When ordered Cd0.25Mg0.75Se in I-42m, tetragonal is calculated with r2SCAN, the B_0 is 51 GPa.
When strontium rhodium manganese nitride (Sr2RhMnN) in P4/mmm, tetragonal is calculated with PBEsol, the B_0 is 65 GPa.
We ran PBEsol on Sc2MnCuC in P4/mmm (remark: not the ground state) and found that its B_0 is 112 GPa.
We ran r2SCAN on SrIrNi in Imma and found that its B_0 is 122 GPa.
When HgCuAgGeS4 in Ama2, orthorhombic is calculated with PET-OMat-S (machine-learned potential), the B_0 is 53 GPa.
We ran PBEsol on InTlF6 in R-3 and found that its B_0 is 20 GPa.
When the V-Au compound VAu3 in Pm-3m, cubic (using the VPt3 cell parameters) is calculated with SOGGA, the B_0 is 331 GPa.
When Nb2CoAl3 in R-3m is calculated with N12, the B_0 is 180 GPa.
When CdSrGeSe4 in Ama2, orthorhombic is calculated with PET-OMat-S (machine-learned potential), the B_0 is 28 GPa.
When the Lu-Pt-Pd-Ga compound Lu2Pt3PdGa2 in P3m1, trigonal is calculated with MACE-MPA-0 (machine-learned potential), the B_0 is 123 GPa.
When Hf4IrZn3 in Pmmm is calculated with HSE06, the B_0 is 136 GPa.
We ran r2SCAN on ordered In0.5Ga0.5P0.25As0.75 in F-43m, cubic and found that its B_0 is 66 GPa.
We ran PET-OMat-S (machine-learned potential) on strontium copper nickel phosphide (SrCuNiP2) in F222, orthorhombic (ordered, space group F222) and found that its B_0 is 90 GPa.
When MnPd3Ni4 in I4/mmm is calculated with PBEsol, the B_0 is 198 GPa.
We ran HSE06 on the Sc-Fe-Al-Sn compound Sc2FeAl4Sn2 in I4/mmm, tetragonal and found that its B_0 is 91 GPa.
When ordered Cd0.2Mg0.8S0.4Se0.6 in I-4m2, tetragonal is calculated with r2SCAN, the B_0 is 55 GPa.
When Zr2BAs in Cmcm is calculated with r2SCAN, the B_0 is 127 GPa.
We ran SevenNet-l3i5 (machine-learned potential) on iron platinum fluoride (FePtF6) in R-3, rhombohedral and found that its B_0 is 22 GPa.
When the Fe-Cu compound FeCu7 in I4/mmm, tetragonal is calculated with PBEsol, the B_0 is 168 GPa.
When the Ru-Fe-Al compound RuFe3Al4 in P4/mmm, tetragonal is calculated with PBEsol, the B_0 is 191 GPa.
We ran PET-OMat-S (machine-learned potential) on ordered Hg0.6Zn0.4S0.4Te0.6 in Imm2, orthorhombic and found that its B_0 is 43 GPa.
When iridium silicide (Ir8Si) in I4/mmm, tetragonal is calculated with MACE-MPA-0 (machine-learned potential), the B_0 is 384 GPa.
When the Li-Nb-Os-Sn compound LiNbOsSn in F-43m, cubic is calculated with r2SCAN, the B_0 is 178 GPa.
We ran SevenNet-0 (machine-learned potential) on the Co-Ag-Cu compound Co3Ag2Cu in C2/m, monoclinic (remark: doubtful: it relaxed to a cell whose proportions differ from the given one's by over 8%) and found that its B_0 is 135 GPa.
When V4Mo3Ir in P4/mmm is calculated with SevenNet-0 (machine-learned potential), the B_0 is 256 GPa.
We ran MACE-MPA-0 (machine-learned potential) on Ir2B3 in P63/mmc (remark: doubtful: it relaxed to a cell whose proportions differ from the given one's by over 8%) and found that its B_0 is 298 GPa.
When NiSbSn in R-3m, rhombohedral is calculated with PET-OMat-S (machine-learned potential), the B_0 is 77 GPa.
We ran r2SCAN on CaYPTe in R3m (on the lattice of CaLaPTe) and found that its B_0 is 39 GPa.
When ordered In0.2Al0.8Sb0.8As0.2 in I-4, tetragonal is calculated with r2SCAN, the B_0 is 57 GPa.
We ran PET-MAD-S 1.6 (machine-learned potential) on niobium palladium selenide (Nb2PdSe4) in C2/m, monoclinic and found that its B_0 is 80 GPa.
We ran SevenNet-0 (machine-learned potential) on GaAl4B3As8 in Cm and found that its B_0 is 76 GPa.
We ran r2SCAN on PbY4PTe2 in Imma, orthorhombic and found that its B_0 is 66 GPa.